Computed values

With harmonic transition-state theory on optB88-vdW//rev-vdW-DF2, we obtain for the reaction Rh(MeCp)(chd)* + O* → Rh(MeCp)* + cyclo[CH(O)CH2CH2CHCHCH]* on Rh(111) (chd: 1,3-cyclohexadiene) (remark: the same calculation in rev-vdW-DF2 missed its lab check on barriers; only an estimate, as no saddle converged; further bonds break past the saddle) a log10 of the forward reaction rate per site in s⁻¹ at unit coverages and 200 °C of -6.6, a log10 of the forward reaction rate per site in s⁻¹ at unit coverages and 300 °C of -3.4, a log10 of the forward reaction rate per site in s⁻¹ at unit coverages and 400 °C of -1.2 and a log10 kb (s⁻¹ per site, unit coverages) at 300 °C of -17.1.

With harmonic transition-state theory on optB88-vdW//rev-vdW-DF2, we obtain for breakdown of CHCCCO already adsorbed on iridium (100) into CHCC* and CO* (remark: the same calculation in rev-vdW-DF2 missed its lab check on barriers) a log10 k_fwd (s⁻¹) at 200 °C of 9.1, a log10 k_fwd (s⁻¹) at 300 °C of 9.9, a log10 k_fwd (s⁻¹) at 400 °C of 10.4 and a log10 kb (s⁻¹ per site, unit coverages) at 300 °C of 2.8.